Computed values

| compound | system | functional | remark | result |
|---|---|---|---|---|
| Al2O3(01−12) (corundum type)–Cu3Au(111) interface | - | r2SCAN+rVV10 with HSE06 band edges | - | φ_Bn 4.14 eV |
| Se_Ge at the NiGe(001)/Ge(001) interface | 1.03 x 10^14 cm^-2 | DFT-HSE06 | a nearly equal site gives another shift; the Fermi level reaches a band edge; an idealized interface; the same calculation in r2SCAN failed its lab check | n-type SBH 0.50 eV; Φ_Bp 0.24 eV |
| Pm-3m LaPd3(111) on R-3m B(10-11) | - | r2SCAN+rVV10 with HSE06 band edges | this method failed a lab check: a barrier's change between two metals on one substrate | φ_Bn 1.65 eV; φ_Bp 0.40 eV |
| Ge(111) contacted by NiSb2 | - | r2SCAN with HSE06 band edges | this method failed its lab check | φ_Bn 0.71 eV; φ_Bp -0.05 eV |
| TiAl(110)/RuSb2(010) contact | - | r2SCAN+rVV10 with HSE06 band edges | this method failed a lab check: a barrier's change between two metals on one substrate | φ_Bn -0.13 eV; φ_Bp 0.65 eV |
| Li(100)/TiO2(100) [P42/mnm] contact | - | r2SCAN+rVV10 with HSE06 band edges | this method failed a lab check: a barrier's change between two metals on one substrate | φ_Bn 0.46 eV; φ_Bp 2.92 eV |
| monolayer PtSe2 on Pd(100) | - | r2SCAN+rVV10 with HSE06 band edges | this method failed a lab check: a barrier's change between two contacts, against spectra | φ_Bn 1.111 eV; φ_Bp 0.63 eV |
| SiGe(100) contacted by ZrBi | - | r2SCAN with HSE06 band edges | this method failed its lab check | φ_Bn 0.37 eV; φ_Bp 0.66 eV |
| Si(110) contacted by SrSi, with interfacial S | - | r2SCAN with HSE06 band edges | this method failed its lab check | φ_Bn 0.54 eV; φ_Bp 0.58 eV |
| single-layer PdS2/Ca2N | - | r2SCAN+rVV10 with HSE06 band edges | the sheet didn't stay whole; this method failed a lab check: a barrier's change between two contacts, against spectra | φ_Bn 0.695 eV; φ_Bp 1.542 eV |
| amorphous Ta0.8Y0.2O2.3 on 4H-SiC | - | r2SCAN with hybrid band edges | a learned potential made the glass; this method failed a lab check: barrier for electrons | conduction-edge offset (Ta0.8Y0.2O2.3 minus 4H-SiC) 0.259 eV |
| Fm-3m Rh2P(111) on Fm-3m K2PtCl6(111) | - | r2SCAN+rVV10 with HSE06 band edges | this method failed a lab check: a barrier's change between two metals on one substrate | φ_Bn 0.40 eV; φ_Bp 2.52 eV |